DFT results

GGA-PBEsol gives P substituting for C in TaNbCN (space group P3m1) (11.1% P) a density of states within about 0.4 eV of the Fermi level of 0.380 states/eV per atom.
GFN1-xTB (tight binding) gives trigonal TaSi4C5 (space group #156) a density of states within about 0.4 eV of the Fermi level of 0.276 states/eV per atom.
PBE+D3(BJ) predicts that F substituting for S in hexagonal WNbS2Se2 (space group #187) (sublattice concentration 1/8) has a density of states within about 0.4 eV of the Fermi level of 0.343 states/eV per atom.
DFT-LDA gives As substituting for Te (next to 3 Pt) in rhombohedral PtPdTe2 (space group #160) (doped with 12.5% arsenic) a density of states within about 0.4 eV of the Fermi level of 0.502 states/eV per atom.